rev-vdW-DF2 gives the reaction Ir(CH2CHCH)(CO)3* → Ir(CO)3* + CH2CHCH* on Ir(100) a d(Ir–C) at the transition state for the bond being cleaved of 2.59 Å, an abs(ν$_{imag}$) at the TS, rigid slab of 185 cm-1, a Bader charge on the adsorbate in the transition state (net) of -0.42 e and a ΔZPE‡ (forward) of -0.01 eV.